DFT results

reaction Rh(C2H4)2(Cp)* → Rh(cyclo[CCHCHCHCH])(C2H4)2* + H* on Rh(211) precovered with 1.7 (Cp) per nm², cell cross-section 1.78 nm^2 by optB88-vdW//rev-vdW-DF2 (remark: the same calculation in rev-vdW-DF2 missed its lab check on clean surfaces' barriers; the layer rearranges into a higher form than its reference, and a lower one may exist; an adsorbate's ring lies on the surface, and has nearly left its metal; an adsorbed state may be short-lived; the search may have missed a lower arrangement of the layer) -> activation energy (E_a) relative to the adsorbed reactant state 0.92 eV
the reaction CH3CH(CH3)OH* → CH3CH(CH3)O* + H* on Ir(111) precovered with 1.9 hfac per nm², 1.61 nm² cell, hfac: hexafluoroacetylacetonate by optB88-vdW//rev-vdW-DF2 (remark: the same calculation in rev-vdW-DF2 missed its lab check on clean surfaces' barriers) -> activation energy (E_a) relative to the adsorbed reactant state 0.89 eV
dissociation of adsorbed AlF2I into AlF2* and I* on Al-terminated Ni2Al3(10-11) by optB88-vdW//rev-vdW-DF2 (remark: the same calculation in rev-vdW-DF2 missed its lab check) -> activation energy (E_a) relative to the adsorbed reactant state 0.27 eV, energy of the activated complex relative to the reactant in the gas phase -2.52 eV
SiHN(CH3)2* → SiN(CH3)2* + H* on the Sc/Si-terminated ScSi(010) surface (lattice constants c < a < b) by r2SCAN+rVV10//rev-vdW-DF2 (remark: the same calculation in rev-vdW-DF2 missed its lab check) -> activation energy (E_a) relative to the adsorbed reactant state 0.49 eV
the reaction SiCl3F* → SiCl2F* + Cl* on Si-terminated ZrSi2(021) (axes c < a < b) by RPBE//rev-vdW-DF2 (remark: DFT didn't follow the whole path; the reactant is unbound in this method, so this means little) -> activation energy (E_a) relative to the adsorbed reactant state 0.64 eV
reaction MeCpH* → (MeCp)* + H* on Hf/N-terminated HfN(100), MeCpH: 1-methylcyclopentadiene by RPBE//rev-vdW-DF2 -> activation energy (E_a) relative to the adsorbed reactant state 0.55 eV, energy of the activated complex relative to the reactant in the gas phase 0.14 eV
the reaction MoO2Br2* → MoOBr2* + O* on Si-terminated tetragonal MoSi2(112) precovered with 8.1 Cl per nm², 1.24 nm² cell by RPBE//rev-vdW-DF2 (remark: the surface itself rearranges; an adsorbed state may be short-lived; the layer has a lower arrangement that the search missed; the layer rearranges into a higher form than its reference, and a lower one may exist; may include a further rebuilding of the surface; the reactant is unbound in this method, so this means little) -> activation energy (E_a) relative to the adsorbed reactant state 1.61 eV
reaction NiCp(NO)* → Ni(Cp)* + NO* on Si-terminated NiSi2(111) precovered with 15.6 Ni per nm², cell cross-section 1.15 nm^2 by r2SCAN+rVV10//rev-vdW-DF2 (remark: the same calculation in rev-vdW-DF2 missed its lab check on clean surfaces' barriers) -> activation energy (E_a) relative to the adsorbed reactant state 0.97 eV, energy of the activated complex relative to the reactant in the gas phase -2.05 eV
the reaction AlCpCl2* → AlCpCl* + Cl* on Al-terminated D023-ZrAl3(110) by rev-vdW-DF2 (remark: this method missed its lab check) -> activation energy (E_a) relative to the adsorbed reactant state 0.07 eV, energy of the activated complex relative to the reactant in the gas phase -2.27 eV
scission of chemisorbed Ni(CH2CHCH2) into adsorbed Ni and adsorbed CH2CHCH2 on Al-terminated NiAl(100) by optB88-vdW//rev-vdW-DF2 (remark: the same calculation in rev-vdW-DF2 missed its lab check) -> activation energy (E_a) relative to the adsorbed reactant state 0.69 eV
reaction NiCp2* → Ni(cyclo[CCHCHCHCH])(Cp)* + H* on Ni/Si-terminated NiSi(111) precovered with 3.9 I per nm², cell cross-section 1.54 nm^2 by r2SCAN+rVV10//rev-vdW-DF2 (remark: the same calculation in rev-vdW-DF2 missed its lab check on clean surfaces' barriers) -> activation energy (E_a) relative to the adsorbed reactant state 0.79 eV, ΔE_TS relative to the clean surface (gas-phase reference for both) 0.45 eV
the reaction RuH2(PF3)4* → RuH(PF3)4* + H* on Al-terminated RuAl(100) precovered with 4.3 C2H5 per nm², 1.61 nm² cell by r2SCAN+rVV10//rev-vdW-DF2 (remark: the same calculation in rev-vdW-DF2 missed its lab check on clean surfaces' barriers; an adsorbed state may be short-lived; only a state on top of the layer, and a chemisorbed one may have been missed; the program warned about an electronic state) -> activation energy (E_a) relative to the adsorbed reactant state 1.25 eV
reaction Ru(C6H6)(tmm)* → Ru(C6H6)* + tmm* on Ru(0001) precovered with 10.1 H per nm², 1.59 nm² cell, tmm: trimethylenemethane by r2SCAN+rVV10//rev-vdW-DF2 (remark: the same calculation in rev-vdW-DF2 missed its lab check on clean surfaces' barriers; the barrier may be too high, as the path starts above the reactants' lowest state; the search may have missed a lower arrangement of the layer; the path may rise further; only an estimate, as no saddle converged) -> activation energy (E_a) relative to the adsorbed reactant state 0.91 eV
reaction Al(CH3CH(CH2)CH3)(iPr-amd)* → Al(iPr-amd)* + CH3CH(CH2)CH3* on Al/Cu-terminated η2-CuAl(001) (axes b < c < a), iPr-amd: N,N'-diisopropylacetamidinate by rev-vdW-DF2 (remark: this method missed its lab check) -> activation energy (E_a) relative to the adsorbed reactant state 0.87 eV
*CCHCH2CHC → *CCHCHCHC + *H over Pt(111) by r2SCAN+rVV10//rev-vdW-DF2 (remark: the same calculation in rev-vdW-DF2 missed its lab check) -> activation energy (E_a) relative to the adsorbed reactant state 1.22 eV
decomposition of adsorbed MoOBr to adsorbed MoBr and adsorbed O on silicon-terminated Mo3Si(110) with 17.7 preadsorbed silicon atoms per square nanometer, cell cross-section 1.35 nm^2 by RPBE//rev-vdW-DF2 (remark: the surface itself rearranges; the saddle has no imaginary mode on a rigid slab; the search may have missed a lower arrangement of the layer) -> activation energy (E_a) relative to the adsorbed reactant state 0.66 eV